{"compound": "α-quartz SiO2(0001) with 9.7 geminal silanol groups per nm²", "system": "reaction O-H* + SiH3(NiPr2) → O-SiH3* + HNiPr2 (first ligand exchange), in-plane supercell area 1.44 nm²", "method": "HSE06-D3(BJ)//r²SCAN+rVV10", "remark": "r2SCAN+rVV10 missed its lab check on barriers; the saddle covers only part of the step", "activation barrier relative to the adsorbed state [eV]": 0.24, "TS energy vs. separated reactants [eV]": -0.42, "barrier for the back reaction of the adsorbed products [eV]": 0.48, "overall energy barrier including desorption (largest rise from any state to a later one) [eV]": 0.31}
{"compound": "clean TiN(100) surface", "system": "I atom (in I3Si; bonded to Si) of reacted SiI4 (split into I3Si (on Ti) and I (on Ti)), areal coverage of 0.86 per square nanometer", "method": "r²SCAN ΔSCF on r²SCAN+rVV10 geometries", "remark": "its lab check passed, but had no case like this; other products may be lower; a charge-transfer final state, so the main line may lie higher", "I 3d5/2 binding energy (referenced to the Fermi level, calibrated to one measured line) [eV]": 620.19}
{"compound": "In-Ga-O in the amorphous phase (In:Ga at. ratio 1:1)", "system": "Ga atom (bonded to 4 O at 1.86 to 1.89 Å) (the higher in coupling of 2 such), pristine structure from quench run 5", "method": "DFT-r2SCAN", "remark": "such values missed their lab check; a learned potential made the glass", "C_Q(⁷¹Ga) [MHz]": -11.0, "electric-field-gradient (EFG) asymmetry η": 0.88}
{"compound": "monoclinic hafnia", "system": "Nb_Hf-Lu_Hf pair, charge +1, spin 1/2, about C1 symmetry, nucleus: O with 3 Hf at 2.06 to 2.16 Å, 2.65 Å from the atom with the most spin", "method": "PBEsol on HSE06 geometries", "¹⁷O A_iso [MHz]": -7.13, "¹⁷O dipolar hyperfine coupling T (A∥ = a_iso + 2T) [MHz]": -14.3, "net unpaired spin inside the atomic Voronoi polyhedron [electrons]": 0.092}
{"compound": "a Ga vacancy near the interface of SiO2 on the polar faces of Al0.25Ga0.75N", "system": "5.8 Å into the Al0.25Ga0.75N from interface 1, the metal face, (0001), of Al0.25Ga0.75N against SiO2, at a site bonded to 4 N", "method": "DFT-r2SCAN", "remark": "one site in one model; the same calculation in HSE06 missed its lab check", "0/-1 CTL relative to the Al0.25Ga0.75N VBM [eV]": 1.05}
{"compound": "monoclinic zirconium dioxide", "space_group": "P21/c", "system": "Ta_Zr-Mg_Zr pair, charge -2, spin 1/2, about C1 symmetry, nucleus: O with 1 Zr at 1.98 Å, 1 Ta at 2.00 Å and 1 Mg at 2.16 Å, 2.0 Å from the atom with the most spin", "method": "r²SCAN on HSE06 geometries", "remark": "in a test radical the isotropic part was over 25% off the all-electron value", "¹⁷O A_iso [MHz]": 2.58, "¹⁷O dipolar hyperfine coupling T (A∥ = a_iso + 2T) [MHz]": -1.90}
{"compound": "amorphous TiO2", "system": "reaction Ti-O + H2S → Ti-SH + H-O of one molecule with one Ti-O bond, at one 2.17 Å bond picked as typical, with the attacked Ti bonded to 6 O, and the leaving O to 3 Ti at angles of 102° and 112° to the bond", "method": "PBE0-D3(BJ) on r²SCAN+rVV10 geometries", "remark": "barely checked against measurements; a learned potential made the glass; other bonds change too; probably about 0.2 eV too low, to judge by coupled cluster on molecules; the search is unsure in glasses with a metal; the attacked bond doesn't fully break; includes a lasting rearrangement of the glass", "relative TS energy ΔETS (w.r.t. the gas-phase reactant and guest-free glass) [eV]": 3.25}
{"compound": "a Si dangling bond (backed by three Si) near the interface of HfO2 on Si(001)", "system": "0.6 Å into the Si from interface 1, the upper (001) face of Si against HfO2, total charge 0, reaction: Si-H + HF → Si-F + H2", "method": "HISS + transition-state theory with a kT/h prefactor", "remark": "one path at one site in one model; an end point may not be fully relaxed; more than one step, with one saddle converged; the path dips below its end; not checked against measurements", "zero-point-corrected log10 of the reverse reaction rate in s⁻¹ at 125 °C": -10.5, "zero-point-corrected log10 of the reverse reaction rate in s⁻¹ at 400 °C": -0.7}
{"compound": "amorphous Ta3N5", "system": "reaction Ta-N + HCl → Ta-Cl + H-N of one molecule with one Ta-N bond, at one 2.04 Å bond picked as typical, with the attacked Ta bonded to 5 N, and the leaving N to 4 Ta at angles of 97°, 98° and 140° to the bond", "method": "r²SCAN+rVV10", "remark": "a learned potential made the glass; the molecule splits at another bond first; the attacked bond doesn't fully break", "calculated supercell band gap at Γ in the product state [eV]": 1.56}
{"compound": "a-InGaZnO (In:Ga:Zn = 2:3:1)", "system": "Ga atom (bonded to 4 O at 1.82 to 1.84 Å), pristine structure from quench run 6", "method": "HSE06 on r²SCAN geometries", "remark": "such values missed their lab check; a learned potential made the glass", "C_Q(⁷¹Ga) [MHz]": 19.5}
{"compound": "4H-silicon carbide", "system": "Mg_Si-Mg_Si pair, hk configuration on the Si sublattice, M = 2 μB (q = 0) and 3 μB (q = -1), metastable geometry in the 0 charge state", "method": "HSE06 + one-dimensional multiphonon theory", "remark": "may be a broken-symmetry spin state; the spin is unsure; from an extrapolated curve; near or past the s-wave limit, so it only shows fast capture; such values missed their lab check badly, and real capture can be far faster", "σp (direct multiphonon, 300 K, q = -1) [cm²]": 9.3e-14, "σp (direct multiphonon, 150 K, q = -1) [cm²]": 1.6e-13, "σp (direct multiphonon, 450 K, q = -1) [cm²]": 7.6e-14, "direct multiphonon hole capture coefficient at 300 K for the defect in charge state -1 [cm³/s]": 8.5e-07, "activation energy of the hole capture cross section near 300 K for charge state -1 [eV]": -0.02}
{"compound": "interstitial O near the interface of amorphous Al2O3 on amorphous In3GaZn2O8", "system": "6.2 Å into the amorphous In3GaZn2O8 from interface 2, bonded to 1 In + 2 O at charge +2, bonded to 2 In + 1 Zn at charge -2", "method": "DFT-HSE06", "remark": "one site in one model; the glass itself may hold the carrier; the defect moves or rebonds away from this site; not converged with the cell's size; its depth differs with its charge; this method missed its lab check; includes rebonding", "total mass-weighted displacement, 0/-2 [amu^½ Å]": 14.5}
{"compound": "near-interface Hf-O bond (regular, non-defective) in the HfO2/Ge(001) stack", "system": "1.8 Å into the amorphous HfO2 from interface 1, the upper (001) face of Ge against HfO2, total charge 0, reaction: among the atoms of Hf-O + H2O, a step that breaks Ge-Ge, O-Hf, O-Hf, Hf-O and O-H and forms Ge-O, Hf-O, Hf-O and O-H", "method": "DFT-HSE06", "remark": "one path at one site in one model; an end point may not be fully relaxed; not checked against measurements", "final-state energy relative to the isolated neutral site and gas-phase H2O [eV]": -1.29}
{"compound": "germanium", "system": "Ru_Ge center, at the measured lattice, charge -1, spin 1/2, about C3v symmetry, nucleus: Ge with 4 Ge at 2.45 Å, 6.23 Å from the atom with the most spin, mean of 3 alike", "method": "PBEsol on HSE06 geometries", "remark": "sensitive to the k-mesh; rough, as it's sensitive to the k-mesh; the isotropic part lacks core polarization", "⁷³Ge Fermi contact hyperfine interaction [MHz]": -25.4, "uniaxial part (A∥ − A_iso)/2 of the Ge-73 hyperfine tensor [MHz]": -0.64}
{"compound": "Ga-Zn-O in the amorphous phase (Ga:Zn at. ratio 1:1)", "system": "O atom (bonded to 2 Ga and 2 Zn; 3.49 Å from the defect) at interstitial H (charge +1; as a hydroxyl; nearest metals Zn at 2.3 Å, Ga at 2.6 Å, Ga at 2.6 Å, Zn at 2.6 Å and Zn at 2.7 Å)", "method": "DFT-r2SCAN", "remark": "such values missed their lab check; a learned potential made the glass; the sign means little, as η is near 1", "nuclear quadrupole coupling constant C_Q of ¹⁷O [MHz]": 2.10, "electric-field-gradient (EFG) asymmetry η": 0.99}
{"compound": "Sn_2 cluster adsorbed on a freestanding MoS2 monolayer with a top-side S vacancy concentration of 1/16", "system": "most stable configuration found, no reaction with the surface", "method": "HSE06+D3(BJ)//r²SCAN+rVV10", "remark": "the same calculation in r2SCAN+rVV10 missed its lab check; each separated part has a vacancy of its own; the flat form isn't level", "binding energy per atom relative to isolated adatoms (positive = bound) [eV]": -0.41, "adatom detachment energy (one atom, final state an isolated adatom) [eV]": -0.81}
{"compound": "ordered Hf0.5Zr0.5O2", "space_group": "Pc", "system": "V_O-La_Zr pair, polar orthorhombic phase, Hf and Zr in alternate (001) planes, charge +1, on the O site with 2 Zr at 2.04 to 2.16 Å and 1 Hf at 2.13 Å, atom: Hf with 6 O at 2.02 to 2.15 Å, 2.4 Å from the defect", "method": "HSE06 ΔSCF on r²SCAN geometries", "remark": "such values missed their lab check, which had only other elements; the frozen core may make Hf's shifts 10 to 20% too large", "Hf 4f core-level shift (CLS) referenced to the ideal bulk crystal [eV]": 0.21}
{"compound": "Bi-substituted beta-Ga2O3 (C2/m, Ga-site fraction 1.67%, dopant concentration 6.3×10²⁰ cm⁻³)", "system": "ordered neutral dopants, site CN = 6 (O neighbors), undoped-host lattice (r2SCAN), w/o SOC", "method": "TASK on r²SCAN geometries", "remark": "not checked against measurements", "calculated average energy of the Bi s in-gap band measured from the valence-band maximum [eV]": 1.35, "calculated lower edge of the Bi s gap level relative to the VBM [eV]": 1.32, "calculated E_top − E_VBM of the Bi s in-gap band [eV]": 1.36, "percentage occupation of the Bi s level in the gap [%]": 100, "Bi s gap level, fraction on Bi [%]": 28}
{"compound": "F-substituted hexagonal La2O3(0001), initially bare, with 1.7 O per nm² each swapped for 2 F", "system": "1.20 nm² slab cell", "method": "HSE06//r²SCAN+rVV10", "change in vacuum level on surface modification, aligned to the potential in the slab interior [eV]": 0.24}
{"compound": "reaction Co(acac)3* → Co(acac)2* + acac* on Co/Si-terminated CoSi(100) precovered with 5.1 Cl per nm²", "system": "1.56 nm² cell, acac: acetylacetonate", "method": "harmonic transition-state theory on optB88-vdW//rev-vdW-DF2", "remark": "the same calculation in rev-vdW-DF2 missed its lab check on clean surfaces' barriers; only an estimate, as no saddle converged; may be too fast, as any rise to the separated fragments isn't counted", "log10 of the forward rate constant in s⁻¹ at 200 °C": -2.2, "log10 of the forward rate constant in s⁻¹ at 300 °C": -0.1, "log10 of the forward rate constant in s⁻¹ at 400 °C": 1.4, "log10 of the reactive sticking coefficient at 300 °C, neglecting site blocking by the layer": -11.1}
{"compound": "Si(100)-(2×1), with one Br on each dimer atom", "system": "one impact of a neutral 75 eV Ar atom, incident along the normal, aimed at a point 0.1 Å from the highest atom, which is Br, on a line that passes 0.10 Å from Br 2.1 Å above the top and 0.70 Å from Si at the top, slab at 0 K", "method": "r²SCAN molecular dynamics", "remark": "not checked against measurements; the slab is thin for this impact; one trajectory, not a mean", "kinetic energy of the scattered Ar [eV]": 11.52, "reflected Ar energy as a percentage of its incident energy [%]": 15.4, "Ar reflection angle (from the surface normal) [degrees]": 19, "deflection angle of the reflected Ar from its incoming direction [degrees]": 161}
{"compound": "Ga-Zn-O in the amorphous phase (Ga:Zn at. ratio 1:5)", "system": "Zn atom (bonded to 4 O; 2.51 Å from the defect) at interstitial H (charge -1; as H on metal; nearest metals Zn at 1.7 Å, Zn at 2.0 Å, Zn at 2.4 Å, Zn at 2.5 Å and Zn at 2.9 Å)", "method": "HSE06 on r²SCAN geometries", "remark": "such values missed their lab check; a learned potential made the glass; usually not the lowest form at this charge", "⁶⁷Zn quadrupolar coupling constant C_Q [MHz]": -22.3}
{"compound": "reaction Mo(CH2CHCH2)Cp(CO)2* + O* → Mo(CH2CHCH2)(CO)2* + cyclo[CH(O)CHCHCHCH]* on Mo(321)", "method": "r²SCAN+rVV10//rev-vdW-DF2", "remark": "the same calculation in rev-vdW-DF2 missed its lab check; an adsorbate's ring lies on the surface, and has nearly left its metal; the barrier may be far too high, as the path may not begin at the reactant's lowest pose; only an estimate, as no saddle converged", "activation barrier with respect to the separately adsorbed reactants [eV]": 2.66}
{"compound": "elementary step SiH3CH3* → SiH2CH3* + H* at the Si/Ti-terminated (0001) surface of Ti5Si3", "method": "rev-vdW-DF2", "remark": "the program warned about an electronic state; it probably has a faster way to split", "length of the breaking Si-H bond in the transition state [Å]": 2.81, "imaginary frequency of the transition state (magnitude, rigid slab) [cm-1]": 240, "Bader charge on the adsorbate in the transition state (net) [e]": -1.24, "ZPE correction to the forward barrier [eV]": -0.04}